compound & symmetry & method & result \\
\hline
GdYPb & P6$_3$/mmc, No. 194 & r2SCAN meta-GGA & ρ 8.70 g/cm³; energy above the convex hull of competing phases 27 meV per atom; atomization energy per atom 4.28 eV/atom; DOS at the Fermi level 0.26 per eV per atom \\
Sr$_5$Co$_2$Fe$_2$O$_{11}$ & Aea2, No. 41 & r2SCAN+U & ρ 5.22 g/cm³; energy above the convex hull of competing phases 21 meV per atom \\
Ag$_2$BCl$_5$ & P$\bar{1}$, No. 2 & r2SCAN meta-GGA & ρ 3.30 g/cm³; energy above the convex hull of competing phases 42 meV per atom; atomization energy per atom 3.12 eV/atom \\
K$_2$AgCuF$_6$ & P2$_1$/c, No. 14 & r2SCAN meta-GGA & ρ 4.15 g/cm³; energy above the convex hull of competing phases -26 meV per atom; atomization energy per atom 3.62 eV/atom \\
La2MgRuO6 & P21/c & r2SCAN meta-GGA & ρ 6.71 g/cm³; energy above the convex hull of competing phases -26 meV per atom; atomization energy per atom 6.17 eV/atom \\
ThIn & P$\bar{6}$2m, No. 189 & r2SCAN meta-GGA & ρ 8.68 g/cm³; energy above the convex hull of competing phases 279 meV per atom; atomization energy per atom 4.31 eV/atom; DOS at the Fermi level 0.98 per eV per atom \\
LiZnP & R3m & r2SCAN meta-GGA & ρ 3.81 g/cm³; energy above the convex hull of competing phases 84 meV per atom; atomization energy per atom 2.72 eV/atom \\
CsKSe & P$\bar{6}$2m, No. 189 & r2SCAN+rVV10 & ρ 3.69 g/cm³; energy above the convex hull of competing phases -10 meV per atom; atomization energy per atom 2.78 eV/atom \\